Computed values

r²SCAN+rVV10 run on a 2-atom Co cluster on bare monoclinic WO3(001), lowest heaped or upright form (remark: an atom lies within the surface) finished: shortest Co-Co bond length in the cluster = 2.41 Å, closest contact with a surface O atom = 1.85 Å, Bader charge transfer from the cluster to the support (positive when the cluster loses electrons) = 1.95 e, ms of the cluster (Hirshfeld, net) = 3.0 μ_B, E_adh (vs. isolated cluster at its as-adsorbed geometry, positive if bound) = 5.49 eV